| compound | space group | case | functional | result | experiment |
|---|---|---|---|---|---|
| Sc3InN4 | Cmmm | - | PBE | lattice constant a 6.413 Å; lattice constant b 9.162 Å; lattice constant c 3.230 Å; density 5.349 g/cm³; mean distance to the nearest neighbour 2.252 Å; shortest distance from In to its first shell of neighbours 2.314 Å | - |
| Co5Pd | Amm2 | +3% biaxial strain in the (001) plane | PET-OMat-S (machine-learned potential) | energy relative to the unstrained cell 20.37 meV/atom; mean in-plane stress, positive in tension 8.891 GPa | - |
| rock salt gallium monophosphide | - | - | PBEsol | formation energy -0.06 eV/atom | GaP (cubic, F-43m): formation enthalpy -102.5 kJ/mol (298 K) |
| Fe₆InGe₆ | P6/mmm, hexagonal | - | PBE | computed gap between filled and empty bands at the mesh's k-points, which can be wider than the band gap (0 if under 0.1 eV) 0.00 eV | - |